According to r2SCAN + SOC, holes in Ga2SbP in P-4m2 (remark: The undoped crystal's own electrons and holes change the coefficient by 10 μV/K or more up to 10¹⁸ per cm³ at 600 K and up to 10¹⁹ at 900 K, and the second set's often at heavier doping and lower temperature too. Those values, of which some even have their sign reversed, hang on the gap, and on giving electrons and holes the same relaxation time. r2SCAN usually makes a gap too narrow. HSE06 gives these bands a gap of 0.68 eV) has a thermoelectric power at 600 K and a carrier density of 1e+18 cm⁻³ of 361 μV/K, a thermoelectric power at 600 K and a carrier density of 1e+19 cm⁻³ of 279 μV/K and a thermoelectric power at 600 K and a carrier density of 1e+20 cm⁻³ of 149 μV/K.
According to r2SCAN + SOC, conduction electrons in Mg2Si (magnesium silicide) in Pnma, No. 62 (remark: The undoped crystal's own electrons and holes change the coefficient by 10 μV/K or more up to 10²⁰ per cm³ at 300 K, up to 10²¹ at 600 K and up to 10²¹ at 900 K, and the second set's often at heavier doping and lower temperature too. Those values, of which some even have their sign reversed, hang on the overlap, and on giving electrons and holes the same relaxation time. r2SCAN can close a real gap) has a maximum S²σ/τ at 300 K of 2.1 ×10¹⁰ W/(m K² s), a maximum S²σ/τ at 600 K of 5.6 ×10¹⁰ W/(m K² s) and a maximum S²σ/τ at 900 K of 7.9 ×10¹⁰ W/(m K² s).
According to HSE06 + SOC, holes in As2Se3 (arsenic triselenide) in P-1, No. 2 has a thermoelectric power at 300 K and a carrier density of 1e+18 cm⁻³ of 507 μV/K, a thermoelectric power at 300 K and a carrier density of 1e+19 cm⁻³ of 310 μV/K, a thermoelectric power at 300 K and a carrier density of 1e+20 cm⁻³ of 128 μV/K and a thermoelectric power at 300 K and a carrier density of 1e+21 cm⁻³ of 21 μV/K.
At the HSE06 + SOC level, electrons in Zn3V2O8 in Cmce shows a maximum S²σ/τ at 300 K of 14 ×10¹⁰ W/(m K² s), a maximum S²σ/τ at 600 K of 18 ×10¹⁰ W/(m K² s) and a maximum S²σ/τ at 900 K of 19 ×10¹⁰ W/(m K² s).